Crystal & Symmetry & Case & Functional & Remark & Result \\
\hline
low-density a-InGaZnO4 model with ρ = 5.53 g·cm⁻³ & - & O atom (neighbours Ga at 1.83 Å (which has 4 O), Ga at 1.83 Å (4 O), In at 2.08 Å (5 O)), defect-free, quenched sample 4, 1 eV broadening, energy scale calibrated to ZnO's measured peak & LAK with a full core hole on r2SCAN geometries & not checked against measurements; a learned potential made the glass & peak cross-section of the O K-edge absorption (1st of 3 peaks) 1.07 Mb; peak cross-section of the O K-edge absorption (2nd of 3 peaks) 1.10 Mb; peak cross-section of the O K-edge absorption (3rd of 3 peaks) 0.33 Mb \\
gas-phase dissociation InMeCl2⁻ → InCl2⁻ + CH3 & - & - & ωB97M-V//ωB97X-D3(BJ) & not checked against measurements & dissociation energy at 0 K 1.00 eV \\
Ni(CH3N(CH3)CH2C(CH3)O)/NiSi(111) (Ni/Si-terminated) & - & - & rev-vdW-DF2 & - & shortest bond from adsorbate Ni to surface Si 2.20 Å; shortest bond from adsorbate Ni to surface Ni 2.70 Å; shortest bond from adsorbate C to surface Si 2.05 Å; shortest bond from adsorbate O to surface Si 1.68 Å; longest C-C bond length within the adsorbate 1.56 Å; C-O bond length within the adsorbate 1.44 Å \\
a free-standing (001) film of 4 cation layers cut from monoclinic (P21/c) Hf0.5Zr0.5O2 & - & Hf and Zr in alternate planes, with 2 × (O replaced by 2 F) on each face per 27 Å² cell & HSE06 on r2SCAN+rVV10 geometries & not checked against measurements & surface energy (mean of both faces, relative to the crystal and free HF and H2O at 0 K) -1.0 J/m2; energy relative to the bulk monoclinic (P21/c) phase and free HF and H2O at 0 K -408.7 meV per cation; energy of the crystal that it was cut from relative to the bulk monoclinic (P21/c) phase 0.1 meV per cation; energy change from the bare film (per O replaced by 2 F, taking up HF and giving off H2O, negative if favorable) -2.075 eV; magnitude of the difference between its faces' vacuum levels 0.03 eV; change in ionisation energy from the bare film (from the bulk band edge, mean of both faces) 1.86 eV \\
wurtzite GaN & P63mc & O on N's site next to a vacancy of Ga, charge 0, spin 1, about Cs symmetry, nucleus: O with 3 Ga at 1.90 to 1.91 Å, part of the defect, 3.61 Å from the atom with the most spin & HSE06 & the ground state is unsure & principal ¹⁷O hyperfine value (smallest in size) -0.06 MHz; principal ¹⁷O hyperfine value (middle in size) 0.67 MHz; principal ¹⁷O hyperfine value (largest in size) 0.95 MHz; core-polarization part of the isotropic ¹⁷O hyperfine coupling 0.20 MHz \\
β-silicon nitride & - & arsenic at the nitrogen position, charge +1, spin 1/2, on the N site with 3 Si at a mean 1.73 Å, about C3h symmetry & PBEsol on HSE06 geometries & this charge is never the stable one & net spin on all the As atoms 0.55 electrons; net spin on all the N atoms 0.38 electrons; net spin on all the Si atoms 0.07 electrons \\
bond-breaking step that turns adsorbed AlF2 into adsorbed AlF plus fluorine adatom on Al/Ni-terminated NiAl(110) & - & - & optB88-vdW//rev-vdW-DF2 & the same calculation in rev-vdW-DF2 missed its lab check & activation barrier from the adsorbed reactant 0.80 eV \\
bare Mo(110) & - & bis(cyclopentadienyl)dihydridomolybdenum adsorbed on a full inhibitor layer of acetic acid (bound by AcOH → C2H3O* + O* + ½ H2; 3.9 per nm²), less one molecule per cell,, 1.54 nm² cell, gas at 10 Pa & transition-state theory on rev-vdW-DF2//r2SCAN+rVV10 & not checked against measurements; with estimated vibrations & log10 of the equilibrium fractional coverage by the intact molecule, ignoring reactions (250 °C) -3.2 \\
6-atom Rh cluster on α-cristobalite SiO2(101) at 4.9 F nm⁻² & - & lowest form found, unreacted with the surface & HSE06+D3(BJ)//r2SCAN+rVV10 & the same calculation in r2SCAN+rVV10 missed its lab check; an atom lies within the surface & binding energy per atom against isolated adatoms (positive if bound) 1.97 eV \\
bare (111)-oriented iridium surface & - & F atom (bonded to Mo, and to Ir of the surface; one of 3 alike) of intact adsorbed MoF6, coverage 0.98 per nm² & r2SCAN+rVV10 & partly dissociated, with a bond stretched by over 18% & bond length F-Mo 2.14 Å; bond length F-Ir (to the surface) 2.12 Å; height above the adsorbate-free surface's top heavy atom 2.1 Å \\
threefold-coordinated Si with a dangling bond and three Si neighbours near the interface of SiO2 with Si0.75Ge0.25(001) pseudomorphically strained to Si & - & 0.8 Å into the Si0.75Ge0.25 from interface 2, total charge 0, reaction: Si• + NH3 → Si-NH2 + H & HSE06 & one path at one site in one model; the bonds that change differ from those named; the released atom ends up bonded, not free; the products have a lower arrangement; not checked against measurements & reverse barrier 0.75 eV; reaction energy (final less initial state) 1.06 eV \\
gas-phase SrH2 fragmenting into SrH and atomic hydrogen & - & - & B2GP-PLYP-D3(BJ)//ωB97X-D3(BJ) & not checked against measurements & bond dissociation energy at 0 K 2.26 eV \\
zinc(II) selenide (ZnSe) & - & interstitial oxygen & DD-RSH-CAM & - & distance from the O atom to its nearest neighbour, Se (charge 0) 1.73 Å; distance from the O atom to its nearest neighbour, Zn (charge -2) 1.99 Å \\
intermediate in the aqueous cleavage of the Si-O bond of Si(OSi(OH)3)2(OH)-OSi(OH)3 (a cluster model of SiO2) by HF with H3O⁺ & - & 3 further explicit waters, etchant at 1 mol/L, its parts already together, associative path; at this point: adduct & ωB97M-V/SMD//B3LYP-D4 & - & Si-O Wiberg bond order (bond to the leaving group) 0.65; intrinsic atomic orbital charge on the central Si 1.92 e; intrinsic atomic orbital charge on the leaving O -1.02 e; Si-F Wiberg bond order (new bond) 0.43 \\
gaseous TaH2F2⁺ & - & singlet, cation of: difluorodihydridotantalum & ωB97X-D3(BJ) & - & Ta-H distance (center to ligand) 1.735 Å; Ta-F distance (center to ligand) 1.795 Å; F-Ta-F angle 115 degrees; F-Ta-H angle 108 degrees; H-Ta-H angle 111 degrees \\
Sn in place of one Co atom 0.1 Å below the Co/Si-terminated CoSi(100) surface & - & Sn relaxes off the site & RPBE on rescaled rev-vdW-DF2 geometries & the same calculation in rev-vdW-DF2 missed its lab check on pure metals; the clean slab may be magnetic; metastable, as the impurity lies lower away from the site & substitution energy (Sn taken from solid α-Sn, Co returned to ferromagnetic solid Co) 0.39 eV \\